Simulation summary

Calculations on Y3LaSe6 [P21/m] with r2SCAN+rVV10 (remark: without LO-TO splitting) yield a top zone-centre optical mode of 234 cm⁻¹.